Simulation summary

tetragonal Be₂GeS₄ in I4̄, tetragonal by DFT-r2SCAN → total magnetic moment per atom 0.0 μ_B/atom
orthorhombic KNaLiP₇ in P2₁2₁2₁, orthorhombic by DFT-r2SCAN → total magnetic moment per atom 0.0 μ_B/atom
trigonal NiW₂S₄F₂ in P3̄m1, trigonal by DFT-r2SCAN → total magnetic moment per atom 0.0 μ_B/atom
orthorhombic silicon diselenide in Ibam, orthorhombic by r2SCAN+rVV10 → total magnetic moment per atom 0.0 μ_B/atom
hexagonal Na₆BeO₄ in P6₃mc, hexagonal by DFT-r2SCAN → total magnetic moment per atom 0.0 μ_B/atom
DyTa4Hg5 in Cmmm by DFT-r2SCAN (remark: 4f moments left out) → total magnetic moment per atom 0.0 μ_B/atom
KSrNi2H6 in Fm-3m by DFT-r2SCAN → total magnetic moment per atom 0.0 μ_B/atom
tetragonal CdZn₃(CN₂)₄ in I4̄2m, tetragonal by r2SCAN+rVV10 → total magnetic moment per atom 0.0 μ_B/atom
monoclinic SrTa₂N₄ in P2₁, monoclinic by DFT-HSE06 → total magnetic moment per atom 0.0 μ_B/atom
cubic ThPo₇O₁₆ in Fm3̄m, cubic by DFT-r2SCAN → total magnetic moment per atom 0.0 μ_B/atom
Th3As4 in Pnma by DFT-HSE06 → total magnetic moment per atom 0.0 μ_B/atom
monoclinic gallium(III) selenide by r2SCAN+rVV10 → total magnetic moment per atom 0.0 μ_B/atom
monoclinic In₄GaN₅ in P2₁, monoclinic by r2SCAN+rVV10 → total magnetic moment per atom 0.0 μ_B/atom
Co2P in Fm-3m by DFT-PBEsol → total magnetic moment per atom 0.0 μ_B/atom
orthorhombic HgCdSnS₄ in Imma, orthorhombic by r2SCAN+rVV10 → total magnetic moment per atom 0.0 μ_B/atom
cubic Sr₆Sn₂NF in Fm3̄m, cubic by r2SCAN+rVV10 → total magnetic moment per atom 0.0 μ_B/atom